Simulation summary

## amorphous SiO2 with 4.1 OH/nm², band of the bend of OH bonded to Si (mixed with the motion of the slab's own bonds; the higher in wavenumber of 2 such; one mode per cell) at the reacting site before the step O-H* + Si(nPr)Cl3 → O-Si(nPr)Cl2* + HCl, cell area 1.5 nm²
r2SCAN+rVV10 results
remark: not checked against measurements; one small patch, and a learned potential made the glass; less sure, as it couples to atoms that were held
surface-normal component of the infrared intensity per cell: 79 km/mol

## β-phase Si3N4(0001) with 6.0 OH and 6.0 NH per square nanometre and ClF3 adsorbed on it, coverage 0.67 per nm², reacted: split into F2Cl (unbound) and F (unbound), 1 Cl-F bond opened
rev-vdW-DF2//r2SCAN+rVV10 results
remark: not checked against measurements; the surface is metastable, as it has a lower form; other products may be lower
reactive adsorption energy E_ads vs. gas-phase adsorbate (more negative = stronger binding): -1.50 eV

## the reaction CH3CHCH3* → CH3CHCH2* + H* on Si/Ti-terminated Ti5Si3(0001)
harmonic transition-state theory on optB88-vdW//rev-vdW-DF2 results
remark: the same calculation in rev-vdW-DF2 missed its lab check on barriers; the program warned about an electronic state; the barrier may be too low, as DFT didn't follow the whole path
log10(kf/s⁻¹) at 200 °C: 5.1
log10(kf/s⁻¹) at 300 °C: 6.4
log10(kf/s⁻¹) at 400 °C: 7.4
common logarithm of the rate constant of the back reaction in s⁻¹ per site, at 300 °C and unit coverages: -2.2

## 4H-SiC, (Ga_{Si} + P_{C}) complex, 4H polytype, charge 0, Cs symmetry, local vibrational mode: the only one, in a phonon gap
r2SCAN results
remark: its lab check passed, but had no case like this
harmonic wavenumber: 644 1/cm

## bare β-Ga2O3(010), Mo atom (bonded to 2 O and 2 Cl, and to 2 O of the surface) of intact adsorbed MoO2Cl2, coverage 0.73 per nm²
PBEsol ΔSCF on r2SCAN+rVV10 geometries results
remark: not checked against measurements; the surface is metastable, as it has a lower form; at best metastable, as a reacted form is lower; less sure, as electrons probably drifted into a level that the hole pulls down; less sure for a transition metal in a compound
Mo 3d5/2 binding energy shift with respect to Mo bound to 2 O and 2 Cl atoms in gaseous MoO2Cl2: -1.37 eV

## silicon (100) surface in the 2×1 reconstruction with one fluorine atom at each end of every dimer, etch step (*Si)2(*SiF)SiF → the surface without it + SiF2(g) (SiF2 leaving, with its neighbour's F; biaxially strained by -2%), 1.14 nm² surface cell
r2SCAN+rVV10 results
remark: the saddle covers only part of the step; so low a frequency is only rough
lower bound on the magnitude of the TS imaginary frequency: 186 1/cm

## hexagonal Ru (P6_3/mmc), Ar_{i} center, preferred site, Ar with 4 neighboring Ru, referenced to gas-phase Ar
RPBE on rescaled r2SCAN geometries results
remark: not checked against measurements; the small cell strains the interstitial, raising its energy
heat of solution without zero-point correction: 14.04 eV
energy of dissolution (r2SCAN ZPVE included): 14.12 eV

## wurtzite ZnO (P63mc), Os on Zn's site, charge +3, spin 1/2, about Cs symmetry, nucleus: Os with 5 O at 1.79 to 2.07 Å, part of the defect and with the most spin
HSE06 results
remark: transition-metal guests' couplings missed their lab check; much of the isotropic part may be the PAW potential's error; the PAW potential made test molecules' isotropic parts too large; the orbital term is left out, and may be large; the isotropic part lacks core polarization; in a test radical the isotropic part was over 25% off the all-electron value
A_iso(¹⁸⁹Os): -312 MHz

## hydroxylated m-HfO2(-111) (2.3 terminal OH and 2.3 μ-OH per nm²), band of the antisymmetric C-H stretch of CH3 bonded to C (2 modes per cell) at the reacting site after the step O-H* + Ru(EtCp)(dmpd) → O-Ru(EtCp)* + Hdmpd (dmpd = 2,4-dimethylpentadienyl), cell area 1.3 nm²
r2SCAN+rVV10 results
remark: the product may have lower forms
mean bond distance of the stretching bonds: 1.093 Å
Cartesian interatomic force constant along the bond: 30.0 eV/Å²

## t-phase Hf0.5Zr0.5O2 (P42/nmc) with 3.12% Ba (cation-site basis) and 1.56% compensating O vacancies (O-site basis), polar-phase (111) in-plane lattice, ε∥ = -1%, this phase in its lowest-energy epitaxial orientation, single quasirandom Zr16Hf15BaO63 supercell
LDA results
remark: the same calculation in r2SCAN+rVV10 missed its lab check; the tetragonal cell is distorted, and is tetragonal only on average
ΔE relative to the polar Pca2_1 film: 20.4 meV per formula unit

## cubic ordered In0.25Al0.75As (P-43m), Au_{In} center, ordered phase of the alloy
r2SCAN results
net atomic charge of Au from Bader analysis, defect charge state -1: -0.25 e
net atomic charge of Au from Bader analysis, defect charge state -2: -0.31 e

## clean anatase TiO2(101) surface, C atom (bonded to 3 H and C; one of 2 alike) of intact adsorbed AlMe2(OiPr), surface coverage 0.86 nm⁻²
PBEsol ΔSCF on r2SCAN+rVV10 geometries results
remark: its lab check passed, but had no case like this
BE(C 1s) relative to E_vac of the surface prior to adsorption (single-line experimental calibration): 289.73 eV